DFT results

trigonal Au5Ag4Sb [P3m1, #156], under an applied pressure of 16 GPa
functional: PBEsol+D3
density of states N(E) averaged over approximately E_F ± 0.2 eV: 0.262 states/eV per atom

hexagonal Mn4CdGaC2 [P-6m2, #187], lattice parameters set to Mn4ZnGaC2 values
functional: DFT (r2SCAN)
density of states N(E) averaged over approximately E_F ± 0.2 eV: 0.344 states/eV per atom
spin polarisation in the vicinity of the Fermi level: -34.08 %
maximum atom-resolved spin moment: 2.706 μ_B

RePt3 [P63/mmc]
functional: DFT-PBEsol
remark: doubtful
density of states N(E) averaged over approximately E_F ± 0.2 eV: 0.930 states/eV per atom

1T-PtSe2 [P-3m1], +5.4% shear strain between [1-100] and [11-20]
functional: DFT (LDA)
density of states N(E) averaged over approximately E_F ± 0.2 eV: 0.241 states/eV per atom
average v_F: 3.935 10⁵ m/s